InGaAl2N3P [Cm] by evGW@r²SCAN => computed band gap 0.88 eV
SrCu$_{2}$O$_{3}$ [Cmmm], substitutional lithium impurity at the copper site, 1 out of 12 by HSE06 => substitution energy -2.27 eV
CuIn$_{4}$ [P4/nbm], (001) facet, d$_{slab}$ = 17.3 Å by HSEsol => work function 3.93 eV
Y$_{2}$Pd$_{9}$Te [P4/mmm], substitutional bismuth impurity at the yttrium site, 1 out of 4 by PBEsol => substitution energy 2.52 eV
HfZr$_{2}$N [R$\bar{3}$m], substitutional oxygen impurity at the nitrogen site, 1 out of 7 by SevenNet-0 (machine-learned potential) => substitution energy -0.93 eV
YNi$_{4}$Sn$_{6}$ [I$\bar{4}$2m] by PET-OMat-S (machine-learned potential) => lowest optical phonon at the zone centre (negative if imaginary) 47.61 cm⁻¹
SrGeSe$_{3}$ [C2/m] by MS-B86bl => computed smallest direct gap 1.661 eV
W4Ag [I4/m], Au substituting for Ag, 1 in 5 by rMS-RPBEl => density of states within about 0.4 eV of the Fermi level 0.758 states/eV per atom